Calculated properties

formula  symmetry  case  functional  remark  result
Li3MgSc8  Cm  -  r2SCAN  -  volume 23.1 Å³/atom
Cd2ClI2MgSb  Pm  -  EV93  -  mean electron effective mass 0.26 m_e
Ti3B4  Immm  -  rSCAN  doubtful: it includes the strain energy of another functional's geometry  formation energy -1.00 eV/atom
Cl5Fr2OW  I4mm  pressurized to 4 GPa  PET-MAD-S 1.6 (machine-learned potential)  without LO-TO splitting  highest zone-center phonon frequency 953 cm-1
Rh5Cd  P4/mmm  -  PET-OMAD-S (machine-learned potential)  -  shear modulus (Hill average) 119.8 GPa; Young's modulus (Hill average) 307.2 GPa; elastic constant C11 434.7 GPa; elastic constant C12 121.7 GPa; elastic constant C13 165.4 GPa; elastic constant C33 349.0 GPa
Ge2PtS6  C2/m  -  r2SCAN+rVV10  -  volume 19.7 Å³/atom
BaCd2O3  P-3m1  -  HSE06  -  theoretical band gap 1.95 eV
AlNb2V3  R-3m  -  LDA  -  volume 14.6 Å³/atom
Ni3AgN  Pm-3m  +3% biaxial strain in the (001) plane, other dimensions held  PBEsol  -  net magnetic moment 0.13 μB/atom
ordered Ge0.75Si0.25  R-3m  -  HSE06  -  theoretical smallest direct gap 1.095 eV
SSe5Sn2Zr  P3m1  -  rVV10  -  shear modulus (Hill average) 18.97 GPa; Young's modulus (Hill average) 48.22 GPa; elastic constant C11 100.5 GPa; elastic constant C12 27.62 GPa; elastic constant C13 16.29 GPa
CdS2SeZn2  C222  +1% isotropic strain within the (001) plane  PBEsol  without LO-TO splitting  highest zone-center phonon frequency 306 cm-1
ZrMn2B4  Imm2  -  PBEsol  doubtful: it relaxed to a cell whose proportions differ from the given one's by over 8%  net magnetic moment 0.36 μB/atom
F8MgNb2O2  C2/m  -  r2SCAN+D3(BJ)  -  density 3.231 g/cm³; mean distance to the nearest neighbour 1.878 Å; lattice constant a 8.919 Å; lattice constant b 6.645 Å; β of the conventional cell 118.0 °; mean distance from Nb to its nearest neighbour 1.686 Å
O2SrTeZr  P4mm  -  TASK  -  theoretical band gap 1.94 eV
Cs2La2SSe3  P3m1  +0.75% biaxial strain in the (0001) plane  r2SCAN  -  volume 35.8 Å³/atom